Crystal	System	Functional	Remark	Result
clean titanium (0001) surface	ordered monolayer of the phosphonic acid C10H6F17O3P (R-PO(OH)2 → RPO3H* + ½ H2, R = 1H,1H,2H,2H-perfluorodecyl)	BEEF-vdW on rev-vdW-DF2 geometries	this kind of calculation missed its lab check; r2SCAN+rVV10's magnetism here may be an artefact; at one density or more, a packing with broken molecules is lower, so the layer may not last; at one density or more, without spin, though the layer may be magnetic; at one density or more, a packing that reacted further is lower, so the layer may not last	grafting density giving the lowest per-molecule energy (of 2.25, 2.69 and 3.37) 2.25 molecules/nm²
wurtzite ZnO, clean (10-10) surface	ordered monolayer of the sulfonic acid C18H38O3S (R-SO3H → RSO3* + H*, R = octadecyl, H* on a surface anion)	BEEF-vdW on rev-vdW-DF2 geometries	this kind of calculation missed its lab check	grafting density giving the lowest per-molecule energy (of 2.39, 2.98 and 3.98) 2.98 molecules/nm²
bare Au(111)	ordered monolayer of the phosphonic acid C11H25O4P (R-PO(OH)2 → RPO3H* + ½ H2, R = 11-hydroxyundecyl)	optB88-vdW on rev-vdW-DF2 geometries	this kind of calculation missed its lab check; without the herringbone reconstruction	grafting density giving the lowest per-molecule energy (of 3.43, 3.92 and 4.58) 4.58 molecules/nm²
adsorbate-free MgO(100)	ordered monolayer of the alcohol C4H10O (R-OH → RO* + H*, R = butyl, H* on a surface anion)	optB88-vdW on rev-vdW-DF2 geometries	this kind of calculation missed its lab check; at one density or more, protons moved, so the layer isn't quite the equation's product	grafting density giving the lowest per-molecule energy (of 3.25, 3.79 and 4.55) 3.25 molecules/nm²
clean molybdenum (110) surface	ordered monolayer of the alcohol C4H10O (R-OH → RO* + ½ H2, R = butyl)	BEEF-vdW on rev-vdW-DF2 geometries	this kind of calculation missed its lab check	grafting density giving the lowest per-molecule energy (of 3.58, 4.09 and 4.77) 3.58 molecules/nm²
rutile TiO2, clean (110) surface	ordered monolayer of the alcohol C8H18O (R-OH → RO* + H*, R = octyl, H* on a surface anion)	rev-vdW-DF2	this kind of calculation missed its lab check; sensitive to the slab's thickness; at one density or more, protons moved, so the layer isn't quite the equation's product	grafting density giving the lowest per-molecule energy (of 2.61, 3.49 and 5.23) 3.49 molecules/nm²
bare β-Ga2O3(010)	ordered monolayer of the amine C6H7N (R-NH2 → RNH2*, R = phenyl)	optB88-vdW on rev-vdW-DF2 geometries	this kind of calculation missed its lab check	grafting density giving the lowest per-molecule energy (of 1.46, 2.91 and 4.37) 1.46 molecules/nm²
clean rhodium (111) surface	ordered monolayer of the phosphonic acid C18H39O3P (R-PO(OH)2 → RPO3H* + ½ H2, R = octadecyl)	optB88-vdW on rev-vdW-DF2 geometries	this kind of calculation missed its lab check	grafting density giving the lowest per-molecule energy (of 3.22, 4.02 and 4.6) 4.60 molecules/nm²
bare monoclinic ZrO2(-111) substrate	ordered monolayer of the carboxylic acid C12H25NO2 (R-COOH → RCOO* + H*, R = 11-aminoundecyl, H* on a surface anion)	rev-vdW-DF2	this kind of calculation missed its lab check	energetically most favourable coverage on a per-molecule basis, of 2.25 and 4.51 2.25 molecules/nm²
rutile SnO2, clean (110) surface	ordered monolayer of the phosphonic acid C2H7O3P (R-PO(OH)2 → RPO3H* + H*, R = ethyl, H* on a surface anion)	BEEF-vdW on rev-vdW-DF2 geometries	this kind of calculation missed its lab check; sensitive to the slab's thickness; at one density or more, not every molecule is bonded to the surface; at one density or more, a proton has passed between the heads, so the equation gives their average form; at one density or more, protons moved, so the layer isn't quite the equation's product	grafting density giving the lowest per-molecule energy (of 2.33, 3.11 and 4.66) 2.33 molecules/nm²
clean nickel (111) surface	ordered monolayer of the amine C8H19N (R-NH2 → RNH2*, R = octyl)	BEEF-vdW on rev-vdW-DF2 geometries	this kind of calculation missed its lab check; at one density or more, not every molecule is bonded to the surface	grafting density giving the lowest per-molecule energy (of 3.85, 4.81 and 5.5) 4.81 molecules/nm²
Si(110) surface whose outermost atoms are each bonded to one terminal H	ordered monolayer of the alkyne C10H18 (Si-H* + R-C≡CH → Si-CH=CHR*, R = octyl)	r2SCAN+rVV10 on rev-vdW-DF2 geometries	this kind of calculation missed its lab check	energetically most favourable coverage on a per-molecule basis, of 3.19 and 4.79 3.19 molecules/nm²
bare α-Al2O3(1-102)	ordered monolayer of the amine C8H19N (R-NH2 → RNH2*, R = octyl)	r2SCAN+rVV10 on rev-vdW-DF2 geometries	this kind of calculation missed its lab check	energetically most favourable coverage on a per-molecule basis, of 2.74 and 4.11 4.11 molecules/nm²
clean aluminum (111) surface	ordered monolayer of the alcohol C10H5F17O (R-OH → RO* + ½ H2, R = 1H,1H,2H,2H-perfluorodecyl)	r2SCAN+rVV10 on rev-vdW-DF2 geometries	this kind of calculation missed its lab check	grafting density giving the lowest per-molecule energy (of 2.42, 2.9 and 3.63) 2.42 molecules/nm²
bare Ta(110)	ordered monolayer of the phosphonic acid C11H23O3P (R-PO(OH)2 → RPO3H* + ½ H2, R = undec-10-enyl)	r2SCAN+rVV10 on rev-vdW-DF2 geometries	this kind of calculation missed its lab check	grafting density giving the lowest per-molecule energy (of 3.72, 4.35 and 5.21) 3.72 molecules/nm²
clean niobium (110) surface	ordered monolayer of the phosphonic acid C18H39O3P (R-PO(OH)2 → RPO3H* + ½ H2, R = octadecyl)	BEEF-vdW on rev-vdW-DF2 geometries	this kind of calculation missed its lab check	grafting density giving the lowest per-molecule energy (of 3.72, 4.34 and 5.21) 3.72 molecules/nm²